Computed values

## SiSe2 (space group Pa-3)
MGGAC results
N(E) within ~0.4 eV of EF: 0.236 states/eV per atom

## SrTaO3 (space group I4/mcm)
PBEsol results
N(E) within ~0.4 eV of EF: 0.237 states/eV per atom

## TaNb3C4 (space group P2_1/m), 3 GPa
WC results
N(E) within ~0.4 eV of EF: 0.348 states/eV per atom

## CaFeNiSi2 (space group I-4m2)
vdW-DF2 results
N(E) within ~0.4 eV of EF: 0.575 states/eV per atom

## Mo2Ru7Co3 (space group Pm)
PBEsol results
N(E) within ~0.4 eV of EF: 0.916 states/eV per atom
spin polarization near the Fermi level: -0.49 %
maximum local spin moment: 0.520 Bohr magnetons

## CoOF (space group P4_12_12)
r2SCAN results
remark: not the ground state
N(E) within ~0.4 eV of EF: 0.323 states/eV per atom
spin polarization near the Fermi level: -35.26 %
maximum local spin moment: 1.767 Bohr magnetons

## V4Ru4Zn3Cu (space group I4mm)
r2SCAN results
N(E) within ~0.4 eV of EF: 0.612 states/eV per atom

## Ni4AgSe8 (space group F-43m), +2.4% uniaxial strain along [111], other dimensions held
MS0 results
N(E) within ~0.4 eV of EF: 0.534 states/eV per atom